First-principles data

Formula; Space group; Method; Volume [Å³ per atom]
ZrCoSi2; Immm, orthorhombic; DFT-r2SCAN; 14.6
Y3CrPd12; P4/mmm, tetragonal; DFT-r2SCAN; 16.6